CuTaGe2 in P4/nmm was studied in TM (remark: doubtful: the cell isn't fully relaxed), where its DOS within ~0.2 eV of EF equals 0.249 states/eV per atom.

Within DFT-HSE06, Ni2CaSi in Pmmn is found to have a DOS within ~0.2 eV of EF of 0.271 states/eV per atom.

Mn5Si in Cmmm (P = 2 GPa) was studied in DFT-PBEsol, where its DOS within ~0.2 eV of EF equals 1.205 states/eV per atom, its electron spin polarization in an energy window around EF equals 40.57 % and its largest single-site spin moment (m_max) equals 2.130 μ_B.

SnLiBa in P6_3/mmc was studied in vdW-DF-C09, where its DOS within ~0.2 eV of EF equals 1.204 states/eV per atom.

In3Ti4 in P6/mmm was studied in DFT-HSE06, where its DOS within ~0.2 eV of EF equals 0.363 states/eV per atom.

PbMnY in P6_3/mmc (using the ScMnPb cell parameters) was studied in rev-vdW-DF2, where its DOS within ~0.2 eV of EF equals 0.836 states/eV per atom, its electron spin polarization in an energy window around EF equals -53.00 % and its largest single-site spin moment (m_max) equals 3.096 μ_B.

TbGeBi in Cmcm was studied in DFT-r2SCAN, where its DOS within ~0.2 eV of EF equals 0.470 states/eV per atom, its electron spin polarization in an energy window around EF equals -25.73 % and its largest single-site spin moment (m_max) equals 5.967 μ_B.

Within WC, YNiHgGe2 in I-4m2 is found to have a DOS within ~0.2 eV of EF of 0.263 states/eV per atom.

In4AuNi in P4/mmm was studied in WC, where its DOS within ~0.2 eV of EF equals 0.379 states/eV per atom.

Re3S3Se2Te in P3m1 was studied in rVV10+SOC, where its DOS within ~0.2 eV of EF equals 0.885 states/eV per atom, its largest single-site spin moment (m_max) equals 0.392 μ_B and its largest absolute orbital contribution to an atom's magnetic moment equals 0.169 μ_B.

Zn2AuSrGe in I4mm was studied in MS2, where its DOS within ~0.2 eV of EF equals 0.309 states/eV per atom.

Within DFT-PBEsol, MgNi2Ga in P4/mmm is found to have a DOS within ~0.2 eV of EF of 0.585 states/eV per atom, an average Fermi velocity of 4.463 10⁵ m/s, a polycrystalline shear modulus in the Voigt-Reuss-Hill approximation of 47.88 GPa, a Young's modulus (Voigt–Reuss–Hill average) of 128.5 GPa, a C11 of 217.3 GPa and a C12 of 62.44 GPa.

AgAuPdCa in I-4m2 was studied in PBEsol+SOC, where its DOS within ~0.2 eV of EF equals 0.268 states/eV per atom and its average Fermi velocity equals 8.315 10⁵ m/s.

TiRhSn in P63/mmc was studied in DFT-HSE06, where its DOS within ~0.2 eV of EF equals 0.424 states/eV per atom.

Within TM, MgAg2Zn in P4/mmm is found to have a DOS within ~0.2 eV of EF of 0.262 states/eV per atom.

Ta5W in P-3m1 (at 16 GPa) was studied in rSCAN, where its DOS within ~0.2 eV of EF equals 1.018 states/eV per atom.